Calculated properties

## an O vacancy near the interface of SiO2 on the polar faces of GaN, 5.9 Å into the amorphous SiO2 from interface 2, the N face, (000-1), of GaN against SiO2, at a site bonded to 2 Si
HISS results
remark: one site in one model; a metastable level in HSE06; includes a wider rearrangement of the stack; not converged with the cell's size; the same calculation in HSE06 missed its lab check
thermodynamic charge transition level ε(+2/+1) referenced to the GaN valence band maximum: 3.06 eV
thermodynamic charge transition level ε(+1/0) referenced to the GaN valence band maximum: 2.24 eV

## interstitial H in the near-interface region of the Al₂O₃/GaN(0001) system, N-face (0001̄) GaN against a-Al₂O₃, interface 2, 2.0 Å into the amorphous side, neighbours 1 O (charge +1) or 2 Al (charge -1)
DFT (r2SCAN) results
remark: one site in one model; a metastable level in HSE06; its depth differs with its charge; the same calculation in HSE06 missed its lab check
thermodynamic charge transition level ε(0/-1) referenced to the GaN valence band maximum: 0.50 eV

## interstitial H near the pseudomorphic Al₀.₂₅Ga₀.₇₅N/GaN(0001) interface, 2.5 Å into the Al0.25Ga0.75N from interface 1, the Ga face, (0001), of GaN against Al0.25Ga0.75N, bonded to 1 Ga + 1 N at charge +1, bonded to 1 Al + 2 Ga at charge -1
hybrid DFT (HSE06) results
remark: one site in one model; its depth differs with its charge; this method missed its lab check
thermodynamic charge transition level ε(+1/-1) referenced to the GaN valence band maximum: 2.79 eV
energy from the +1/-1 defect transition level up to the GaN CBM: 0.42 eV
thermodynamic charge transition level ε(+1/-1) referenced to the Al₀.₂₅Ga₀.₇₅N valence band maximum: 2.99 eV
energy from the +1/-1 defect transition level up to the Al₀.₂₅Ga₀.₇₅N CBM: 0.73 eV